First-principles data

Formula & Symmetry & System & Functional & Remark & Work function [eV] \\
\hline
CrV2S6 & C2/m, #12 & free-standing 2D crystal, 1L & LDA & doubtful & 5.76 \\